Computed values

Ga2TeSe4 (I4/m, #87), under uniaxial strain of +2% in the [001] direction | r2SCAN | hole eff. mass (directional harmonic avg.) 1.170 m₀ | energy relative to the unstrained structure 2.490 meV/atom | uniaxial tensile stress (negative in compression) 1.566 GPa
Cu5Rh7 (P3m1, #156) | PBEsol | mass per unit volume 11.19 g/cm^3 | mean distance to the closest neighbouring atom 2.588 Å | cell parameter a 2.641 Å | c 25.50 Å | ⟨d⟩ from the Rh site to its 12 NNs 2.643 Å
TiAuF6 (Fm-3m, #225) | r2SCAN | mass per unit volume 4.302 g/cm^3 | mean distance to the closest neighbouring atom 1.920 Å | cell parameter a 8.213 Å | ⟨d⟩ from the Ti site to its 6 NNs 1.876 Å
Nb2BiS6 (C2/m, #12), -1% (001) biaxial strain | PBEsol | average DOS within approximately ±0.2 eV of the Fermi level 0.258 states/eV per atom | energy relative to the unstrained structure 2.125 meV/atom | mean in-plane stress σ∥ (positive = tensile) -1.252 GPa
VInSbF6 (P3, #143), parallel magnetic moments | r2SCAN0 | magnetic moment per atom 0.33 μ_B/atom
CuAgB2Se4 (I-4), +1.5% biaxial strain in the (001) plane | PET-MAD-S 1.6 (machine-learned potential) | energy relative to the unstrained structure 2.624 meV/atom | mean in-plane stress σ∥ (positive = tensile) 1.500 GPa
lithium orthotellurate (R-3, #148) | B1WC | theoretical electronic band gap 4.96 eV
cadmium nitride (P-3m1, #164) | vdW-DF3-opt1 | average DOS within approximately ±0.2 eV of the Fermi level 0.108 states/eV per atom
HfCrN (P4/nmm, #129), under uniaxial strain of +1% in the [001] direction | r2SCAN | cell parameter a 3.097 Å | c 7.440 Å | mass per unit volume 11.38 g/cm^3 | mean distance to the closest neighbouring atom 2.138 Å | minimum first-shell distance around Cr 2.107 Å | longest Cr–neighbour distance in the first coordination sphere 2.107 Å
IrNi6 (R-3m) | PBEsol | magnetic moment per atom 0.55 μ_B/atom
Zr2CrWTa4C8 (P-1, #2) | HSE06 | average volume per atom 11.2 Å3/atom
HfTi7O16 (P1, #1), under uniaxial strain of -2% in the [001] direction | r2SCAN | electron effective mass m* 1.33 m₀
SrCaZnP2 (Cmc21) | HSE06 | longest P–neighbour distance in the first coordination sphere 3.136 Å
Nb5Pb (Cmmm, #65), +0.5% (010) biaxial strain | HSE06 | theoretical electronic band gap 0.00 eV
Au4Hf2Se5S (Pm) | PET-OMat-S (machine-learned potential) | average volume per atom 25.9 Å3/atom
AuZnGa2 (Cmcm, #63) | PET-MAD-S 1.6 (machine-learned potential) (remark: without LO-TO splitting) | top zone-centre optical mode 222 cm^-1